First-principles data

Calculations on Br_Se-substituted γ-InSe (R3m) at an Br fraction of 3.12% on the Se site, 5.3×10²⁰ cm⁻³ (bulk layered crystal, periodic array of neutral dopants, site beside 3 In (in its layer's upper half, along z), at the undoped r2SCAN+rVV10 lattice, site symmetry 3m, no spin-orbit coupling) with LAK on r2SCAN+rVV10 geometries (remark: the same calculation in HSE06 missed its lab check; another form is close in energy, and other methods may prefer it; the sampled k-points may miss some valleys) yield an optical m* for n-type carriers of 0.366 m₀ and an unscreened plasma frequency of 1.41 eV.